First-principles data

With r²SCAN, we obtain for europium digermanide (#65) a theoretical density of 6.97 g/cm³. When EuGe2 (hexagonal, EuGe2 type, P-3m1) is measured, the density is 6.67 g/cm³ (pycnometry).
With r²SCAN, we obtain for Be13 Ho1 (#226) a shear modulus of elasticity of 133 GPa, a Young modulus of 288 GPa, a ν of 0.08, a theoretical density of 3.57 g/cm³, a bulk modulus (K) of 115 GPa and a universal elastic anisotropy (AU) of 0.03. In experiments on it, the density is 3.51 g/cm³ (X-ray density).